First-principles data

cubic carbon (Fd3̄m), Sc on a lattice site, 1×10²⁰ cm⁻³ of defects in the +1 charge state, neglecting phonon-carrier scattering by r²SCAN + T-matrix and Boltzmann transport (remark: this method missed its lab check on dopants that give free carriers; rough, as its electronic state depends on the k-points) -> lattice thermal conductivity reduction at 300 K 80 %, increase in inverse thermal conductivity at 300 K 1.7 m K/kW
4H-silicon carbide, Bi replacing Si, 4H structure, h site of the Si sublattice, defect charge +1, 1 × 10^20 defects per cm³, scattering by free carriers omitted, mean over directions by PBEsol (partly with r²SCAN force constants) + T-matrix and Boltzmann transport (remark: the same calculation in r2SCAN missed its lab check on dopants that give free carriers; the defect's scattering is probably a little low; from a small supercell, whose images affect the defect strongly) -> lattice thermal conductivity reduction at 300 K 70 %, increase in inverse thermal conductivity at 300 K 5.5 m K/kW
rhombohedral indium gallium zinc oxide (R3m), oxygen vacancies, ordered cell, site: O (nearest neighbors 1 Ga, 3 In), charge state: +2, defect conc.: 1e20 cm^-3, carrier scattering excluded, directional avg. by r²SCAN + T-matrix and Boltzmann transport (remark: this method missed its lab check on dopants that give free carriers; the defect's scattering is probably a little low; the real, disordered material conducts heat much less well; probably a little high, from the phonon mesh; a lower structure may have been missed; this charge state may not be the stable one) -> lattice thermal conductivity reduction at 300 K 16 %, increase in inverse thermal conductivity at 300 K 7.9 m K/kW
2H-aluminum nitride, interstitial B, q = +1, defect density 1×10²⁰ cm⁻³, without phonon-carrier scattering, orientational average by r²SCAN + T-matrix and Boltzmann transport (remark: this method missed its lab check on dopants that give free carriers; the defect's scattering is probably a little low) -> lattice thermal conductivity reduction at 300 K 53 %, increase in inverse thermal conductivity at 300 K 3.3 m K/kW
corundum (aluminum oxide), Mo replacing Al, charge q = 0, 2S = 3, n_def = 1×10²⁰ cm⁻³, direction-averaged by HSE06 (partly with r²SCAN force constants) + T-matrix and Boltzmann transport (remark: the same calculation in r2SCAN missed its lab check; leaves out scattering by the defect's spin or reorientation) -> lattice thermal conductivity reduction at 300 K 21 %, increase in inverse thermal conductivity at 300 K 7.3 m K/kW
c-indium(III) oxide, Ni replacing In, In(S₆) site, q = +1, without phonon-carrier scattering, n_def = 1e20 cm⁻³ by HSE06 (partly with r²SCAN force constants) + T-matrix and Boltzmann transport (remark: the same calculation in r2SCAN missed its lab check on dopants that give free carriers; the defect's scattering is probably a little low; the change in the bonds probably reaches beyond the atoms calculated) -> lattice thermal conductivity reduction at 300 K 6.5 %, increase in inverse thermal conductivity at 300 K 5.4 m K/kW
germanium-I, interstitial Si, electrically neutral, 1x10^20 defects/cc by HSE06 (partly with r²SCAN force constants) + T-matrix and Boltzmann transport (remark: the same calculation in r2SCAN missed its lab check; from a small supercell, whose images affect the defect strongly) -> lattice thermal conductivity reduction at 300 K 44 %, increase in inverse thermal conductivity at 300 K 12 m K/kW
zinc-blende Ge₀.₅Si₀.₅, Er replacing Si, ordered model, q = -1, Er relaxed off-site, without phonon–carrier scattering, n_def = 1×10²⁰ cm⁻³ by r²SCAN + T-matrix and Boltzmann transport (remark: this method missed its lab check on dopants that give free carriers; the real, disordered material conducts heat much less well; rough, as an atom is too loosely held to be harmonic) -> lattice thermal conductivity reduction at 300 K 82 %, increase in inverse thermal conductivity at 300 K 35 m K/kW